At the LAK on r2SCAN geometries level, an In atom (bonded to 5 O; 3.81 Å from the defect) at an O vacancy holding one H (charge -1; as H on metal; the missing O was bonded to 1 In, 1 Ga and 1 Zn; nearest metals In at 1.5 Å, Ga at 1.6 Å, Ga at 2.6 Å, Ga at 3.5 Å and Ga at 3.6 Å) in amorphous InGaZnO4 (remark: such values missed their lab check, which had only other elements; a learned potential made the glass; the structure isn't a minimum in HSE06; metals trap two of the electrons, and in HSE06 such forms are almost never as stable as charge +1) shows a ¹¹⁵In C_Q of 268 MHz.